First-principles data

Q: What does DFT-r2SCAN give for the point defect v_F^{0} in Au2 F8 Zn1 (P21/c) (4e (0.44, 0.7, 0.28), F-rich environment)?
A: The energy of formation is 2.67 eV.